First-principles data

Crystal & Case & Method & Remark & Isotropic hyperfine constant A$_{iso}$ of ¹¹⁵In [MHz] & A$_{min}$(¹¹⁵In) (hyperfine principal value of smallest magnitude) [MHz] & ¹¹⁵In HFCC (intermediate-magnitude principal component) [MHz] & Principal ¹¹⁵In hyperfine coupling constant of greatest magnitude [MHz] \\
\hline
amorphous In-Zn oxide (In:Zn = 1:5) & In atom (neighbours O at 2.18, 2.18, 2.19, 2.19, 2.21 and 2.27 Å; nearest metal Zn at 3.11 Å; 6.16 Å from the defect) at an O vacancy holding one H (charge 0; as H on metal; the missing O was bonded to 1 In and 3 Zn; nearest metals Zn at 1.9 Å, Zn at 2.2 Å, Zn at 2.2 Å, In at 2.7 Å and Zn at 3.1 Å) & HSE06 on r2SCAN geometries & not checked against measurements; a learned potential made the glass; it may ionize in a larger cell; this method's Ga and In couplings were 30 to 70% too small in two measured radicals; the isotropic part lacks core polarization; this form is never the stable one in HSE06 & 64.0 & 62.5 & 62.7 & 66.8 \\
non-crystalline In-Ga oxide of metal composition In:Ga = 2:1 & In atom (neighbours O at 2.06, 2.10, 2.16 and 2.16 Å; nearest metal In at 3.18 Å; 2.01 Å from the defect) at an O vacancy (charge +1; the missing O was bonded to 2 In and 1 Ga; nearest metals In at 2.0 Å, Ga at 2.0 Å, In at 2.0 Å, In at 3.5 Å and In at 3.9 Å) & r²SCAN & not checked against measurements; a learned potential made the glass; the structure isn't a minimum in HSE06; it may ionize in a larger cell; this method's Ga and In couplings were 30 to 70% too small in two measured radicals; the isotropic part lacks core polarization; this form is never the stable one in HSE06 & 1628 & 1590 & 1593 & 1703 \\
In-Ga-Zn oxide (amorphous, 1:1:4 metal atomic ratio) & In atom (neighbours O at 2.17, 2.19, 2.22, 2.22, 2.35 and 2.54 Å; H at 2.13 Å; nearest metal Zn at 3.09 Å; 2.12 Å from the defect) at an O vacancy with one H 2.3 Å away (charge 0; as H on metal; the missing O was bonded to 1 In and 3 Zn; the metals nearest to the vacant site are Zn at 1.7 Å, Zn at 1.8 Å, Zn at 1.8 Å, In at 2.3 Å and Ga at 3.6 Å) & LAK on r2SCAN geometries & not checked against measurements; a learned potential made the glass; it may ionize in a larger cell; the isotropic part lacks core polarization; this form is never the stable one in HSE06 & 99.0 & 89.0 & 90.0 & 119 \\
InGaZnO$_4$ quenched into the amorphous state at 270 K ps⁻¹ & In atom (neighbours O at 2.12, 2.14, 2.16, 2.19, 2.27 and 2.34 Å; nearest metal Zn at 2.89 Å; 4.63 Å from the defect) at an O vacancy with one H 3.0 Å away (charge 0; as H on metal; the missing O was bonded to 1 In, 1 Ga and 1 Zn; the metals nearest to the vacant site are Zn at 1.7 Å, In at 2.1 Å, Ga at 2.5 Å, Zn at 3.2 Å and Zn at 3.5 Å) & HSE06 on r2SCAN geometries & not checked against measurements; a learned potential made the glass; this method's Ga and In couplings were 30 to 70% too small in two measured radicals; the isotropic part lacks core polarization; this form is never the stable one in HSE06 & 51.2 & 50.5 & 50.9 & 52.1 \\
non-crystalline In-Zn oxide of metal composition In:Zn = 1:2 & In atom (neighbours O at 2.16, 2.18, 2.26, 2.29 and 2.59 Å; nearest metal Zn at 2.86 Å; 1.78 Å from the defect) with the most spin in its sphere at an O vacancy with one H 2.4 Å away (charge 0; as H on metal; the missing O was bonded to 2 In and 1 Zn; the metals nearest to the vacant site are In at 1.8 Å, Zn at 1.8 Å, In at 2.4 Å, In at 3.1 Å and Zn at 3.7 Å) & LAK on r2SCAN geometries & not checked against measurements; a learned potential made the glass; the isotropic part lacks core polarization; this form is never the stable one in HSE06 & 2717 & 2632 & 2638 & 2881 \\
non-crystalline In-Ga oxide of metal composition In:Ga = 1:2 & In atom (neighbours O at 2.09, 2.10, 2.18, 2.26 and 2.27 Å; nearest metal Ga at 3.04 Å; 3.14 Å from the defect) at an O vacancy (charge +1; the missing O was bonded to 3 Ga; nearest metals Ga at 1.6 Å, Ga at 1.8 Å, Ga at 2.1 Å, In at 3.1 Å and Ga at 3.6 Å) & r²SCAN & not checked against measurements; a learned potential made the glass; it may ionize in a larger cell; this method's Ga and In couplings were 30 to 70% too small in two measured radicals; the isotropic part lacks core polarization; this form is never the stable one in HSE06 & 125 & 123 & 123 & 128 \\
amorphous In-Ga-Zn oxide (In:Ga:Zn = 4:1:1) & In atom (neighbours O at 2.07, 2.08, 2.15 and 2.18 Å; nearest metal In at 3.16 Å; 1.89 Å from the defect) with the most spin in its sphere at an O vacancy with one H 4.0 Å away (charge 0; as H on metal; the missing O was bonded to 3 In and 1 Ga; the metals nearest to the vacant site are In at 1.8 Å, In at 1.9 Å, In at 2.5 Å, In at 3.3 Å and In at 3.4 Å) & HSE06 on r2SCAN geometries & not checked against measurements; a learned potential made the glass; it may ionize in a larger cell; this method's Ga and In couplings were 30 to 70% too small in two measured radicals; the isotropic part lacks core polarization; this form is never the stable one in HSE06 & 1840 & 1779 & 1784 & 1957 \\